Simulation summary

We ran r2SCAN+rVV10 on tetragonal GdVO4(100) covered by rhombohedral CaCN2(11-20) and found that its work of separation is 0.83 J m⁻², its shortest interfacial contact distance is 2.34 Å and its interface dipole potential step ΔV is -0.83 eV.

When Ir3Ni deposited on a-ZrO2 is calculated with r2SCAN meta-GGA (remark: a learned potential made the glass), the Φ_m,vac (separated metal slab) is 4.955 eV and the unrelaxed work of adhesion is 1.918 J m⁻².

When the Ga0.9375Al0.0625N–Ga0.0625Al0.9375N heterointerface, strained to AlN (0001) is calculated with HSE06 + spin-orbit coupling (remark: this method failed a lab check: barrier for holes), the ΔE_v (Ga0.9375Al0.0625N relative to Ga0.0625Al0.9375N) is 0.806 eV.

We ran HSE06 + spin-orbit coupling on the In0.1875Al0.8125As0.625P0.375–Al0.75In0.25As heterointerface, strained to Al0.375Ga0.625As (001) and found that its ΔE_c (Al0.75In0.25As relative to In0.1875Al0.8125As0.625P0.375) is 0.045 eV, its ΔE_v (In0.1875Al0.8125As0.625P0.375 relative to Al0.75In0.25As) is -0.266 eV, its computed band gap E_g of In0.1875Al0.8125As0.625P0.375 is 2.020 eV and its computed band gap E_g of Al0.75In0.25As is 1.799 eV.

We ran r2SCAN+rVV10 on hexagonal SrCuAs(0001) covered by monoclinic Lu2Si2O7(010) and found that its work of separation is 1.46 J m⁻², its shortest interfacial contact distance is 2.37 Å and its interface dipole potential step ΔV is -0.41 eV.

When I-42d MgGeP2(001) on I-42d ZnSnAs2(100) is calculated with r2SCAN+rVV10 with dielectric-dependent hybrid r2SCAN band edges (remark: not checked against measurements), the ΔE_v (MgGeP2 relative to ZnSnAs2) is -0.87 eV and the ΔE_c (MgGeP2 relative to ZnSnAs2) is 0.77 eV.

We ran r2SCAN+rVV10 with HSE06 band edges on Pnma CoB(001) on P41212 SiO2(001) (remark: this method failed a lab check: a barrier's change between two metals on one substrate) and found that its Schottky barrier to the conduction band is 3.83 eV and its Schottky barrier to the valence band is 3.73 eV.

We ran r2SCAN+rVV10 with HSE06 band edges on Sn(101)/1L-GaTe (remark: this method failed a lab check: a barrier's change between two contacts, against spectra) and found that its Schottky barrier to the conduction band is 0.602 eV and its Schottky barrier to the valence band is 1.52 eV.

We ran r2SCAN meta-GGA on the interface between Pt7Cu and AlGaN2(000-1) and found that its interface energy is 0.64 J m⁻².

We ran r2SCAN+rVV10 on cubic GaN(110) covered by cubic Dy2O3(110) and found that its work of separation is 1.68 J m⁻², its shortest interfacial contact distance is 1.88 Å and its interface dipole potential step ΔV is -2.26 eV.

When O incorporated on the As sublattice at the In0.25Ga0.75As-on-GaAs(001) interface (0.78×10¹⁴/cm²) is calculated with r2SCAN meta-GGA, the energy to transfer the dopant from the GaAs interior to the interface is -0.43 eV and the energy to transfer the dopant from the In0.25Ga0.75As interior to the interface is 0.07 eV.

We ran r2SCAN+rVV10 on tetragonal NaMgAs(001) covered by cubic ZrW2(100) and found that its shortest interfacial contact distance is 2.70 Å and its interface dipole potential step ΔV is 2.55 eV.

When B_Ge or B_Si substitutional defect at the NiSi0.5Ge0.5(010)/Si0.5Ge0.5(001) interface (1.62×10¹⁴/cm²) is calculated with HSE06 hybrid DFT (remark: an idealized interface; the same calculation in r2SCAN failed its lab check), the energy difference ΔE (Si site in the bulk-like region of Si0.5Ge0.5 minus main interfacial site) is 1.04 eV, the E_rel (replacing Si, Si0.5Ge0.5 atomic layer 3, ref. main interface site) is 0.66 eV, the total energy with the impurity replacing Si in the first atomic layer of NiSi0.5Ge0.5 minus that with it at the main interface site is 0.00 eV and the energy difference ΔE (Ge site in the bulk-like region of NiSi0.5Ge0.5 minus main interfacial site) is 1.02 eV.

When InAs0.5625P0.4375/GaSb on InAs0.5625P0.4375(110) is calculated with HSE06 + spin-orbit coupling, the ΔE_c (GaSb relative to InAs0.5625P0.4375) is 0.776 eV, the ΔE_v (InAs0.5625P0.4375 relative to GaSb) is -0.901 eV, the computed band gap E_g of InAs0.5625P0.4375 is 0.742 eV and the computed band gap E_g of GaSb is 0.617 eV.

We ran r2SCAN+rVV10 on P-4m2 Si3Ge(112) [diamond structure (110)] on F-43m SiGe(110) and found that its work of separation is 3.28 J m⁻², its shortest interfacial contact distance is 2.35 Å and its interfacial dipole shift is -0.09 eV.

We ran r2SCAN+rVV10 on the Ni(001)/tetragonal zirconia-type HfO2(001) interface (remark: this method failed a lab check: a work of adhesion's change between two substrates) and found that its work of separation is 1.60 J m⁻², its work of adhesion W_ad (at most 2γ_metal) is 1.60 J m⁻² and its θ_c is 117 °.